crystal, space group, system, functional, remark, total spin magnetic moment of the cell [Bohr magnetons], highest spin magnetic moment among all atomic sites [Bohr magnetons]
CaIrO3-type magnesium metagermanate, -, "substitutional vanadium on the germanium site, 1 in every 6 substituted", r2SCAN+rVV10, -, 1, 0.857
In3Al3P5Sb, #6, "Fe_Al (site 3 of 3), 1 in every 6 substituted", r²SCAN, "doubtful: the moment doesn't fit the electron count, so bands are partly filled on this k-mesh", 4.331, 3.448